Simulation summary

compound	space group	case	theory	remark	result
rhombohedral LaAlO3	R-3c	interstitial Ni	r2SCAN with HSE06 band edges	a lower state may be missing; a further charge may be stable; the carriers may be the host's own; a charge may not be stable	highest stable charge 3 e
clean (10-10)-oriented AlN surface	-	N atom (in C6H18N3Ti; bonded to 2 C and Ti) of the adsorbed product of the step Ti(NMe2)4 → Ti(NMe2)3* + NMe2*, adsorbed at a surface density of 1.08 × 10¹⁴ per cm²	r2SCAN ΔSCF on r2SCAN+rVV10 geometries	its lab check passed, but had no case like this; the product may have lower forms	core-level N 1s binding energy (from the vacuum level of the adsorbate-free surface, calibrated to one measured line) 402.95 eV; core-level N 1s binding-energy shift (relative to the substrate's own line) 1.85 eV; initial-state part of the N 1s shift (relative to the substrate's own line) 1.83 eV; final-state (screening) part of the N 1s shift (relative to the substrate's own line) 0.02 eV
chlorinated α-Al2O3(0001) with terminal Cl at 5.1 nm⁻² and bridging OH at 5.1 nm⁻²	-	reaction O-H* + Zr(NMe2)4 → O-Zr(NMe2)3* + HNMe2 (first ligand exchange), 1.37 nm² supercell	r2SCAN+rVV10	not checked against measurements	adsorption energy before reaction (negative if bound) -1.34 eV; reaction energy (from the separated reactants to the separated products, at the best site found) -1.06 eV; reaction energy (from the separated reactants to the adsorbed products, before desorption) 0.79 eV
bare hexagonal La2O3(0001)	-	ordered monolayer of the thiol C12H26S (R-SH → RS* + H*, R = dodecyl, H* on a surface anion), Γ = 2.99 molecules nm⁻², 2/cell	r2SCAN+rVV10 on rev-vdW-DF2 geometries	not checked against measurements; includes a rearrangement of the surface	reaction energy per molecule (from the uncoated surface and the gas, negative if favourable) -2.14 eV
unsupported 6-cation-layer Hf0.5Zr0.5O2 (001) slab cleaved from the monoclinic P21/c phase	-	Hf and Zr in alternate planes, 2×1 cell, bare, doped with 2 Dy for Hf and 1 O vacancy per 53 Å² cell, dopants in the outermost cation layer at the face with the lower vacuum level before doping	r2SCAN+rVV10	not checked against measurements	mean change on doping in the bond vectors of cation layer 1 (counted from the face with the higher vacuum level before doping) 0.02 Å; mean change on doping in the bond vectors of cation layer 2 (counted from the face with the higher vacuum level before doping) 0.02 Å; mean change on doping in the bond vectors of cation layer 3 (counted from the face with the higher vacuum level before doping) 0.03 Å; mean change on doping in the bond vectors of cation layer 4 (counted from the face with the higher vacuum level before doping) 0.07 Å; mean change on doping in the bond vectors of cation layer 5 (counted from the face with the higher vacuum level before doping) 0.18 Å; mean change on doping in the bond vectors of cation layer 6 (counted from the face with the higher vacuum level before doping) 0.67 Å
HfSiO4	I41/amd	Fe on Hf's site, in its lowest form at each charge	HSE06	not checked against measurements	transition level above valence band (-1/-2) 4.02 eV; pressure coefficient of the transition level's height above the valence band (-1/-2) 45 meV/GPa; pressure coefficient of the transition level's depth below the conduction band (-1/-2) -20 meV/GPa
unfunctionalized RuO2(110)	-	ordered monolayer of the thiol C18H38S (R-SH → RS* + H*, R = octadecyl, H* on a surface anion)	r2SCAN+rVV10 on rev-vdW-DF2 geometries	this kind of calculation missed its lab check; r2SCAN+rVV10's magnetism here may be an artefact; at one density or more, without spin, though the layer may be magnetic	packing density with the lowest energy per molecule (out of 2.55, 3.4 and 5.1) 2.55 molecules/nm²
IrAl(110)/O-terminated α-quartz SiO2(0001) coincidence interface with Cu substituted on Al sites	-	1 solute per 1.27 nm², 10:6 surface unit cell match, twist angle 0°, SiO2 strain 1.4% and -0.6%	r2SCAN	this method missed its lab check; an idealized interface, with no sites tried inside the SiO2; the partner has distorted; the host has moments that may be an artifact; the conductor would break within itself first; the fracture surfaces are metastable; the bare oxygen-rich face may have a lower form	Rice-Wang change in the work of separation per solute atom (negative if embrittling) (solute on the IrAl fracture surface) -1.04 eV; change in the work of separation per area (solute on the IrAl fracture surface) -0.13 J/m²